At the LAK on r2SCAN geometries level, an O atom (bonded to 2 Ga and 1 Zn; 2.57 Å from the defect) at an O vacancy holding one H (charge +1; as H on metal; the missing O was bonded to 3 Ga; nearest metals Ga at 1.7 Å, Ga at 1.9 Å, Ga at 2.0 Å, Zn at 3.5 Å and Zn at 3.5 Å) in amorphous oxide with a metal composition of In:Ga:Zn = 1:3:2 (remark: such values missed their lab check; a learned potential made the glass) shows a ¹⁷O quadrupole coupling C_Q (eQV_zz/h) of 4.40 MHz. At the HSE06 on r2SCAN geometries level, an O atom (bonded to 1 In, 1 Ga and 1 Zn at 1.87 to 2.07 Å) in amorphous InGaZnO4 cooled from the melt at 270 K/ps (quenched sample no. 4, free of defects) (remark: such values missed their lab check; a learned potential made the glass) shows a ¹⁷O quadrupole coupling C_Q (eQV_zz/h) of 5.83 MHz. According to r2SCAN, an O atom (bonded to 2 In and 2 Zn; 2.69 Å from the defect) at an O vacancy holding one H (charge -1; as H on metal; the missing O was bonded to 3 In and 1 Zn; nearest metals Zn at 1.7 Å, In at 2.1 Å, In at 2.4 Å, In at 2.5 Å and In at 3.5 Å) in amorphous oxide with a metal composition of In:Ga:Zn = 3:1:2 (remark: such values missed their lab check; a learned potential made the glass; it may ionize in a larger cell; metals trap two of the electrons, and in HSE06 such forms are almost never as stable as charge +1) has a ¹⁷O quadrupole coupling C_Q (eQV_zz/h) of 4.37 MHz and a η (EFG) of 0.21. At the HSE06 on r2SCAN geometries level, an O atom (bonded to 2 Ga and 1 Zn; 3.72 Å from the defect) at an O vacancy holding two H (charge +2; as one H on metal and a hydroxyl; the missing O was bonded to 2 In, 1 Ga and 1 Zn; nearest metals Zn at 2.0 Å, Ga at 2.1 Å, In at 2.5 Å, In at 2.9 Å and Ga at 3.2 Å) in amorphous oxide with a metal composition of In:Ga:Zn = 1:2:1 (remark: such values missed their lab check; a learned potential made the glass) shows a ¹⁷O quadrupole coupling C_Q (eQV_zz/h) of 5.68 MHz. According to HSE06 on r2SCAN geometries, an O atom (bonded to 1 In, 1 Ga and 2 Zn at 1.88 to 2.15 Å) in amorphous In-Ga-Zn oxide (In:Ga:Zn = 5:1:6) (defect-free, quenched sample 2) (remark: such values missed their lab check; a learned potential made the glass) has a ¹⁷O quadrupole coupling C_Q (eQV_zz/h) of 1.88 MHz. According to LAK on r2SCAN geometries, an O atom (bonded to 1 In, 1 Ga and 2 Zn; 3.49 Å from the defect) at interstitial H (charge +1; as a hydroxyl; nearest metals Ga at 2.3 Å, Ga at 2.5 Å, Ga at 2.5 Å, In at 2.6 Å and Zn at 3.0 Å) in amorphous oxide with a metal composition of In:Ga:Zn = 2:2:1 (remark: such values missed their lab check; a learned potential made the glass) has a ¹⁷O quadrupole coupling C_Q (eQV_zz/h) of 2.62 MHz. At the HSE06 on r2SCAN geometries level, an O atom (bonded to 2 In and 1 Zn; 3.31 Å from the defect) at interstitial H (charge -1; as a hydroxyl; nearest metals In at 2.6 Å, Zn at 2.7 Å, In at 2.7 Å, In at 2.7 Å and In at 2.8 Å) in amorphous oxide with a metal composition of In:Ga:Zn = 2:1:2 (remark: such values missed their lab check; a learned potential made the glass; it may ionize in a larger cell; metals trap two of the electrons, and in HSE06 such forms are almost never as stable as charge +1; includes a lasting rearrangement of the glass) shows a ¹⁷O quadrupole coupling C_Q (eQV_zz/h) of 4.51 MHz. At the LAK on r2SCAN geometries level, an O atom (bonded to 1 Ga and 2 Zn; 3.01 Å from the defect) at an O vacancy (charge +2; the missing O was bonded to 4 Zn; nearest metals Zn at 2.4 Å, Zn at 2.5 Å, Zn at 2.5 Å, Zn at 2.7 Å and Zn at 3.6 Å) in amorphous Ga-Zn oxide (Ga:Zn = 1:5) (remark: such values missed their lab check; a learned potential made the glass) shows a ¹⁷O quadrupole coupling C_Q (eQV_zz/h) of -3.39 MHz. According to HSE06 on r2SCAN geometries, an O atom (bonded to 3 Ga; 3.90 Å from the defect) at interstitial H (charge -1; as a hydroxyl; nearest metals Ga at 2.4 Å, Ga at 2.6 Å, Ga at 2.7 Å, Ga at 2.8 Å and Ga at 2.9 Å) in Ga2O3 (amorphous) (remark: such values missed their lab check; a learned potential made the glass; metals trap two of the electrons, and in HSE06 such forms are almost never as stable as charge +1; includes a lasting rearrangement of the glass) has a ¹⁷O quadrupole coupling C_Q (eQV_zz/h) of 5.24 MHz. According to LAK on r2SCAN geometries, an O atom (bonded to 1 Ga and 2 Zn; 3.90 Å from the defect) at an O vacancy holding one H (charge +1; as H on metal; the missing O was bonded to 2 Ga and 1 Zn; nearest metals Ga at 1.8 Å, Zn at 2.3 Å, Ga at 2.3 Å, Zn at 3.1 Å and Ga at 3.1 Å) in amorphous In-Ga-Zn oxide (In:Ga:Zn = 1:3:6) (remark: such values missed their lab check; a learned potential made the glass; the sign means little, as η is near 1) has a ¹⁷O quadrupole coupling C_Q (eQV_zz/h) of -4.25 MHz. At the LAK on r2SCAN geometries level, an O atom (bonded to 1 In and 3 Zn; 3.59 Å from the defect) at an O vacancy holding two H (charge +2; as one H on metal and a hydroxyl; the missing O was bonded to 2 In and 2 Zn; nearest metals Zn at 2.0 Å, In at 2.1 Å, In at 2.6 Å, Zn at 3.0 Å and Zn at 3.0 Å) in a-In-Zn-O (cation ratio In:Zn = 1:2) (remark: such values missed their lab check; a learned potential made the glass) shows a ¹⁷O quadrupole coupling C_Q (eQV_zz/h) of 1.93 MHz. At the r2SCAN level, an O atom (bonded to 2 In and 1 Ga; 3.50 Å from the defect) at an O vacancy (charge 0; the missing O was bonded to 1 In and 2 Ga; nearest metals Ga at 1.6 Å, In at 2.2 Å, Ga at 3.1 Å, Ga at 3.7 Å and In at 3.8 Å) in a-In-Ga-O (cation ratio In:Ga = 1:1) (remark: such values missed their lab check; a learned potential made the glass) shows a ¹⁷O quadrupole coupling C_Q (eQV_zz/h) of 5.29 MHz and a η (EFG) of 0.55. According to HSE06 on r2SCAN geometries, an O atom (bonded to 2 In and 2 Zn; 3.24 Å from the defect) at interstitial H (charge -1; as H on metal; nearest metals Ga at 1.8 Å, In at 2.0 Å, Zn at 2.5 Å, In at 3.1 Å and Ga at 3.2 Å) in amorphous oxide with a metal composition of In:Ga:Zn = 2:1:1 (remark: such values missed their lab check; a learned potential made the glass; usually not the lowest form at this charge; the sign means little, as η is near 1) has a ¹⁷O quadrupole coupling C_Q (eQV_zz/h) of -1.90 MHz. At the r2SCAN level, an O atom (bonded to 1 Ga and 2 Zn at 1.77 to 2.06 Å) in a-Ga-Zn-O (cation ratio Ga:Zn = 1:1) (quenched sample no. 2, free of defects) (remark: such values missed their lab check; a learned potential made the glass) shows a ¹⁷O quadrupole coupling C_Q (eQV_zz/h) of -4.41 MHz and a η (EFG) of 0.85. At the HSE06 on r2SCAN geometries level, an O atom (bonded to 2 In and 2 Zn at 2.05 to 2.19 Å) in a-In-Zn-O (cation ratio In:Zn = 2:1) (quenched sample no. 2, free of defects) (remark: such values missed their lab check; a learned potential made the glass) shows a ¹⁷O quadrupole coupling C_Q (eQV_zz/h) of -3.85 MHz. At the HSE06 on r2SCAN geometries level, an O atom (bonded to 4 In; 3.93 Å from the defect) at an O vacancy (charge 0; the missing O was bonded to 1 In, 1 Ga and 2 Zn; nearest metals Ga at 1.7 Å, In at 1.9 Å, Zn at 2.0 Å, Zn at 2.6 Å and Ga at 2.8 Å) in amorphous oxide with a metal composition of In:Ga:Zn = 2:1:3 (remark: such values missed their lab check; a learned potential made the glass; it may ionize in a larger cell) shows a ¹⁷O quadrupole coupling C_Q (eQV_zz/h) of -1.46 MHz.